{"compound": "Ag4GaAl8", "space_group": "Pm", "method": "r²SCAN", "calculated energy band gap [eV]": 0.0}